First-principles data

Calculations on PbCd2ZnSe4 [P1] (P1 order with 58% unlike pairs) with HSE06 yield an energy relative to the Cm order with 46% unlike pairs of -4.356 meV/atom.
With r2SCAN, we obtain for ordered Hg₀.₄Zn₀.₆Se₀.₄S₀.₂Te₀.₄ [#1] (ordering with P1 symmetry, 54% of pairs unlike) (remark: doubtful: it includes the strain energy of another functional's geometry) an energy relative to the Cm order with 46% unlike pairs of 1.300 meV/atom.
Calculations on PbMg₃SrN₄ [#1] (ordering with P1 symmetry, 46% of pairs unlike) with PET-MAD-S 1.6+D3(BJ) (machine-learned potential) (remark: doubtful: a label or description may not fit the structure that was computed) yield an energy relative to the Cm order with 46% unlike pairs of 10.98 meV/atom.
With MACE-MPA-0 (machine-learned potential), we obtain for InCuMg₂Se₄ [#1] (ordering with P1 symmetry, 50% of pairs unlike) an energy relative to the Cm order with 46% unlike pairs of 11.16 meV/atom.